LiNi2Ge (Immm, no. 71) | PBEsol+DMFT | computed energy band gap 0.00 eV
RbLiCd3O4 (Cm, no. 8) | DFT-HSE06 | lowest zone-center optical phonon frequency (negative if imaginary) 58.59 cm⁻¹
Pb3PO4F3 (P1, no. 1) | DFT-PBEsol | lowest zone-center optical phonon frequency (negative if imaginary) 41.96 cm⁻¹ | mean high-frequency relative permittivity 3.294 | polarization-averaged long-wavelength refractive index 1.815
Ta2Ag (P4/nmm, no. 129) | DFT-r2SCAN | lowest zone-center optical phonon frequency (negative if imaginary) 80.19 cm⁻¹